r²SCAN predicts that La3Mo2N6 (space group I4/mmm) has an enthalpy of formation of -1.25 eV atom⁻¹. r²SCAN gives RuNd6O12 (space group #148) an enthalpy of formation of -3.11 eV atom⁻¹. r²SCAN predicts that Au2Nb3 (space group #139) has an enthalpy of formation of -0.19 eV atom⁻¹. r²SCAN predicts that VScO4 (space group #63) has an enthalpy of formation of -3.12 eV atom⁻¹. HSEsol predicts that SnCa2SiAs4 (space group #82) has an enthalpy of formation of -0.61 eV atom⁻¹. In experiments on Al3Nb (I4/mmm), the formation enthalpy is -28.4 kcal/mol (298 K). r²SCAN gives L12 Al3Nb an enthalpy of formation of -0.32 eV atom⁻¹. r²SCAN predicts that Ba(BF4)F (space group Pmn21) has an enthalpy of formation of -3.65 eV atom⁻¹. Experiment gives ZnS (F-43m) a formation enthalpy of -205.98 kJ/mol (298 K, more stable of two crystalline forms). r²SCAN+rVV10 predicts that 15R-ZnS (space group #160) has an enthalpy of formation of -0.97 eV atom⁻¹. r²SCAN predicts that Sc3Ni4Ge2Si2 (space group Immm) has an enthalpy of formation of -0.78 eV atom⁻¹. r²SCANh predicts that InLuO3 (space group #185) has an enthalpy of formation of -2.84 eV atom⁻¹. r²SCAN gives Ir3YP (space group #107) an enthalpy of formation of -0.88 eV atom⁻¹. r²SCAN gives Sc2SiO5 (space group #14) an enthalpy of formation of -3.54 eV atom⁻¹. HSE06 gives Be2CaTe3 (space group #44) an enthalpy of formation of -0.76 eV atom⁻¹. r²SCAN predicts that ZrSc2N3 (space group #139) has an enthalpy of formation of -2.14 eV atom⁻¹. r²SCAN predicts that HoCu2In (space group Fm-3m) has an enthalpy of formation of -0.39 eV atom⁻¹. HSE06 gives Bi2GeO5 (space group Cmc21) an enthalpy of formation of -1.38 eV atom⁻¹. r²SCAN+rVV10 gives AgBiP2Se6 (space group R-3) an enthalpy of formation of -0.24 eV atom⁻¹. HSE06 predicts that Ta2SrBaO7 (space group #71) has an enthalpy of formation of -3.15 eV atom⁻¹. r²SCAN0 gives Dy3SbO3 (space group #12) an enthalpy of formation of -3.21 eV atom⁻¹. r²SCAN predicts that Pd2SeS (space group #77) has an enthalpy of formation of -0.41 eV atom⁻¹. In the lab, Zr3Si (P42/n) shows a formation enthalpy of -52 kcal/mol (single crystal, 298.15 K). r²SCAN gives Zr3Si (space group #86) an enthalpy of formation of -0.60 eV atom⁻¹. HSE06 gives TmLi3S3 (space group #148) an enthalpy of formation of -1.78 eV atom⁻¹. r²SCAN predicts that RhNb5Ta6 (space group #71) has an enthalpy of formation of -0.12 eV atom⁻¹. HSE06 predicts that TmIn(BO3)2 (space group R-3) has an enthalpy of formation of -2.70 eV atom⁻¹. vdW-DF3-opt2 gives MoBiO4 (space group #63) an enthalpy of formation of -1.88 eV atom⁻¹. r²SCAN predicts that Ru2NbGd (space group #123) has an enthalpy of formation of -0.31 eV atom⁻¹. r²SCAN gives Rh2BaSi2 (space group #14) an enthalpy of formation of -0.96 eV atom⁻¹. r²SCAN predicts that Ag4TeSe5 (space group I4/m) has an enthalpy of formation of -0.08 eV atom⁻¹. r²SCAN gives InGa4 (space group Imma) an enthalpy of formation of 0.14 eV atom⁻¹. rev-vdW-DF2 predicts that Ti3Re2Cd (space group P4/mmm) has an enthalpy of formation of -0.32 eV atom⁻¹. HSE06 gives ZrCaGeO5 (space group #2) an enthalpy of formation of -2.84 eV atom⁻¹. r²SCAN predicts that GaFe8Hf3 (space group #160) has an enthalpy of formation of -0.20 eV atom⁻¹.